Calculated properties

When cubic Ba2SbI (Fm-3m) is calculated with r²SCAN, the net magnetic moment μ is 0.00 Bohr magnetons per atom.

We ran r2SCAN+rVV10 on orthorhombic TlLaHf2S6 (Pmn21) and found that its net magnetic moment μ is 0.00 Bohr magnetons per atom.

We ran r²SCAN on orthorhombic TlBaCuS3 (Cmcm) and found that its net magnetic moment μ is 0.00 Bohr magnetons per atom.

When orthorhombic Li4Mn2As3 (C222) is calculated with r²SCAN, the net magnetic moment μ is 0.44 Bohr magnetons per atom.

When hexagonal SrCa2ThS4 (P63/mmc) is calculated with r2SCAN+rVV10, the net magnetic moment μ is 0.00 Bohr magnetons per atom.

When tetragonal CsRuP (P4/nmm) is calculated with GGA-PBE, the net magnetic moment μ is 0.00 Bohr magnetons per atom.

We ran r²SCAN on Y2C6Te3 (P-3m1) and found that its net magnetic moment μ is 0.00 Bohr magnetons per atom.

When orthorhombic CaAuSn (Imm2) is calculated with GGA-PBE, the net magnetic moment μ is 0.00 Bohr magnetons per atom.

We ran r²SCAN on Si7H10 (R3) and found that its net magnetic moment μ is 0.00 Bohr magnetons per atom.

When monoclinic Rb2CO2(C2O4) (P2/m) is calculated with r²SCAN, the net magnetic moment μ is 0.00 Bohr magnetons per atom.

We ran optB86b-vdW on LaHBr2 (P63/mmc) and found that its net magnetic moment μ is 0.00 Bohr magnetons per atom.

When rhombohedral K6Mg5(CO3)8 (R-3m) is calculated with r2SCAN+rVV10, the net magnetic moment μ is 0.00 Bohr magnetons per atom.

We ran r²SCAN on orthorhombic SrPd2AuGa2 (Cmmm) and found that its net magnetic moment μ is 0.00 Bohr magnetons per atom.

When hexagonal Pr3MnBi5 (P63/mcm) is calculated with r²SCAN (remark: 4f moments left out), the net magnetic moment μ is 0.43 Bohr magnetons per atom.

When ScAlO3 (P63/mmc) is calculated with r2SCAN+U, the net magnetic moment μ is 0.00 Bohr magnetons per atom.

We ran r²SCAN on monoclinic NaMg3InS5 (C2/m) and found that its net magnetic moment μ is 0.00 Bohr magnetons per atom.

We ran GGA-PBE on orthorhombic SrNbO3 (Pnma) and found that its net magnetic moment μ is 0.00 Bohr magnetons per atom.

We ran r2SCAN+U on Ni2VO4F (I41/amd) and found that its net magnetic moment μ is 0.00 Bohr magnetons per atom.

When monoclinic Zr2NiSi2 (C2/m) is calculated with r²SCAN, the net magnetic moment μ is 0.00 Bohr magnetons per atom.

We ran r²SCAN on hexagonal Na2Pd3Tl (P6/mmm) and found that its net magnetic moment μ is 0.00 Bohr magnetons per atom.

When monoclinic Bi3SbI2Br2 (Cm) is calculated with r2SCAN+rVV10, the net magnetic moment μ is 0.00 Bohr magnetons per atom.

We ran r²SCAN on orthorhombic Ni2AlSi (Pmc21) and found that its net magnetic moment μ is 0.00 Bohr magnetons per atom.

We ran r²SCAN on triclinic Li4CaZnFe4O10 (P1) and found that its net magnetic moment μ is 0.00 Bohr magnetons per atom.

When cubic magnesium hydride (Pn-3m) is calculated with r²SCAN, the net magnetic moment μ is 0.00 Bohr magnetons per atom.